Computed values

[r²SCAN] LaNiSb (F-43m, No. 216), (310) surface plane, non-spin-polarized: surface energy = 0.98 J/m2
[r²SCAN] Mn(N2H4)(SO4) (Pccn, No. 56), (001) surface plane: surface energy = 0.59 J/m2
[r²SCAN] Mn3Pd (P-4m2, No. 115), (101) surface plane: surface energy = 1.71 J/m2
[r²SCAN] orthorhombic perovskite bismuth indate (Pna21, No. 33), (110) surface plane: surface energy = 0.85 J/m2